Calculated properties

Q: What does r2SCAN+rVV10 give for atomic O adsorbed on fluorinated monoclinic HfO2(001), with 7.6 bridging F per nm² (coverage of 0.95 nm⁻²) (remark: one of several forms of this termination; the surface is metastable, as it has a lower form)?
A: The d_min(O_ads-Hf_surf) is 2.07 Å and the nearest adsorbate O–surface O bond distance is 1.49 Å.